Ta₂NbMoSe₈ (Imm2) | PBE+D3(BJ) | largest Mo–ligand distance in the first coordination shell 2.551 Å
Mo2Re (Fmmm) | PBEsol | largest Mo–ligand distance in the first coordination shell 2.707 Å
WMoO6 (Amm2) | PBEsol | largest Mo–ligand distance in the first coordination shell 1.885 Å
NbMoAl₄ (F222), under 10 GPa pressure | PBE | largest Mo–ligand distance in the first coordination shell 2.818 Å | volume change -6.504 %
NbWMo2 (Pm), -2% biaxial strain in the (001) plane | PBEsol | largest Mo–ligand distance in the first coordination shell 2.815 Å | lattice strain Δd/d0 of the (001) planes 2.135 %
W₂MoO₉ (Cmmm), +1% [100] uniaxial strain | PBE | largest Mo–ligand distance in the first coordination shell 1.914 Å | ⟨ε⊥⟩ -0.135 %
WMo₂N₃ (Cmc2₁), (001)-plane biaxial strain: +1.5% | r2SCAN | largest Mo–ligand distance in the first coordination shell 2.214 Å | lattice strain Δd/d0 of the (001) planes -0.897 %
HfMoO₅ (Pmn2₁), -1.2% [010] uniaxial strain | PBE | largest Mo–ligand distance in the first coordination shell 1.761 Å | ⟨ε⊥⟩ 0.230 %